[PET-OMat-S (machine-learned potential)] Mg2Y3 (space group P4/mmm), neutral Y-on-Mg antisite (site 1 of 2), 40-atom cell, Y-rich: formation enthalpy = 0.64 eV